Simulation summary

[MACE-MPA-0+D3(BJ) (machine-learned potential)] Rb4I3BrF4 in #38, uniaxial strain ∥ [001]: +1.5%, transverse dimensions constant: E(ε) − E(0) = 1.123 meV atom⁻¹, uniaxial stress σ (positive in tension) = 0.640 GPa
[DFT (r2SCAN)] HfK2Cl2I4 in #12, uniaxial strain ∥ [001]: +2.4%, transverse dimensions constant: E(ε) − E(0) = 1.536 meV atom⁻¹, uniaxial stress σ (positive in tension) = 0.511 GPa
[PET-OMAD-S (machine-learned potential)] PbSnNb10 in #12, -2.25% uniaxial strain parallel to [100]: E(ε) − E(0) = 4.358 meV atom⁻¹, uniaxial stress σ (positive in tension) = -3.331 GPa
[DFT-PBEsol] chalcopyrite BeSiN2, +1% (110) biaxial strain: E(ε) − E(0) = 2.816 meV atom⁻¹, average in-plane normal stress (+ tensile, − compressive) = 5.514 GPa
[DFT (r2SCAN)] Ba3Sr4O7 in Immm, -1.2% uniaxial strain along [001]: E(ε) − E(0) = 0.999 meV atom⁻¹, uniaxial stress σ (positive in tension) = -1.414 GPa
[DFT (r2SCAN)] tetragonal InAgSe2, +1.5% (110) biaxial strain: E(ε) − E(0) = 2.808 meV atom⁻¹, average in-plane normal stress (+ tensile, − compressive) = 1.072 GPa
[DFT (r2SCAN)] Al2GaScN4 in #65, +1% (100) biaxial strain: E(ε) − E(0) = 3.193 meV atom⁻¹, average in-plane normal stress (+ tensile, − compressive) = 5.649 GPa
[SevenNet-0 (machine-learned potential)] monoclinic Ga2S3, ε_biax = +2.4% in the (001) plane, all other strains zero: E(ε) − E(0) = 4.066 meV atom⁻¹, average in-plane normal stress (+ tensile, − compressive) = 1.126 GPa
[r2SCAN+D3(BJ)] AuCuTlRbI4 in #5, +1% uniaxial strain parallel to [100]: E(ε) − E(0) = 0.313 meV atom⁻¹, uniaxial stress σ (positive in tension) = 0.258 GPa
[PET-MAD-S 1.6 (machine-learned potential)] Fe6AlGaSi4 in I4/mmm, +3% uniaxial strain along [001], other dimensions held: E(ε) − E(0) = 10.57 meV atom⁻¹, uniaxial stress σ (positive in tension) = 10.07 GPa
[DFT-PBEsol] TiPtSi in F-43m, +3% biaxial strain in the (110) plane, other dimensions held: E(ε) − E(0) = 34.70 meV atom⁻¹, average in-plane normal stress (+ tensile, − compressive) = 10.77 GPa
[DFT-PBEsol] ZnCd3S3Te in #156, -1.5% (0001) biaxial strain: E(ε) − E(0) = 3.228 meV atom⁻¹, average in-plane normal stress (+ tensile, − compressive) = -1.378 GPa